DFT results

SevenNet-0 (machine-learned potential) gives MgSnP<sub>2</sub>O<sub>8</sub> (space group No. 12) (-1% (100) biaxial strain) a strain energy of 1.359 meV per atom and an average in-plane stress (σ<sub>xx</sub> + σ<sub>yy</sub>)/2 (tensile > 0) of -1.864 GPa.

r2SCAN+D3(BJ)+SOC predicts that SnSTe (space group No. 24) (-1% uniaxial strain parallel to [100]) has a strain energy of 0.220 meV per atom and a uniaxial normal stress (compression negative) of -0.209 GPa.